Computed values

According to rev-vdW-DF2//r²SCAN+rVV10, the reaction [CH3O3S]* + Hf(NMe2)4 → NMe2* + [CH3O3S]Hf(NMe2)3 (Hf(NMe2)4 = tetrakis(dimethylamido)hafnium) at a full inhibitor layer of methanesulfonic acid (bound by MeSO3H + NH2* → CH3SO3* + NH3; 3.4 per nm²), less one molecule per cell, on amorphous Si3N4 surface with 4.3 NH2 nm⁻² and 4.3 NH nm⁻² (in-plane cell area 1.16 nm²) (remark: not checked against measurements; its edge-sharing tetrahedra may be unusually reactive; one patch of a glass that a learned potential made; the separated products may be too high; the slab has a lower form) has a reaction energy from the separated reactants to the separated products of -0.57 eV.

According to transition-state theory on PBEsol, a single Cu atom adsorbed on the Ru(0001) surface at 1/4 ML N coverage (remark: not checked against measurements; the added element's arrangement is assumed; only a scale, as the barrier is under 3 kT) has an adatom hop rate per path along the easy diffusion direction at 400 °C of 1.5e+11 s⁻¹.

According to DFT-HSE06, P substituting for Zn in zinc indium gallium oxide ZnInGaO4 in R3m (using elemental reference phases for the atomic chemical potentials) (remark: not checked against measurements) has a defect formation energy at mid-gap of -4.30 eV, a defect charge state q (EF at midgap) of 3 e and an energy of formation for net charge +3 with the electron chemical potential at the VBM of -8.85 eV.

At the PBEsol on HSE06 geometries level, B on Si's site next to interstitial Mn in diamond cubic Si in Fd-3m (charge +1, spin 5/2, about C3v symmetry, nucleus: Si with 4 Si at 2.35 to 2.47 Å and 1 Mn at 2.48 Å, 2.48 Å from the atom with the most spin, mean of 3 alike) (remark: the isotropic part lacks core polarization) shows an isotropic hyperfine interaction with the ²⁹Si nucleus of 1.66 MHz and a ²⁹Si dipolar hyperfine coupling T (A∥ = a_iso + 2T) of 1.33 MHz.